{"formula": "Rh2O3(II)-type Ga₂O₃", "xc": "DFT (r2SCAN)", "mean Bader basin volume (Ga) [Å³]": 7.2, "mean Bader basin volume (O) [Å³]": 10.9}